We ran HSE06 on CuCr4VS8 [Pmma] and found that its theoretical direct gap Eg^dir is 0.66 eV.
We ran r2SCANh on Cs3Bi2Cu3S6 [C2/m] and found that its theoretical direct gap Eg^dir is 1.61 eV, its volumetric mass density is 5.05 g/cm3 and its decomposition energy (negative if stable) is 21 meV per atom.
When NdCuO3 [Pbcm] is calculated with r2SCAN+U (remark: 4f levels left out), the theoretical direct gap Eg^dir is 1.43 eV.
When Ba2GeO3 [P21/m] is calculated with r2SCAN, the theoretical direct gap Eg^dir is 1.32 eV.
We ran HSE06 on Li4HfF8 [Pnma] and found that its theoretical direct gap Eg^dir is 9.40 eV and its theoretical SOC-corrected band gap is 9.40 eV.
We ran r2SCAN+rVV10 on Sn2VO4F [P21] and found that its theoretical direct gap Eg^dir is 0.81 eV.
When SrGa2Sn3 [P6522] is calculated with r2SCAN, the theoretical direct gap Eg^dir is 0.77 eV.
When C5N4 [R3c] is calculated with HSE06, the theoretical direct gap Eg^dir is 7.37 eV.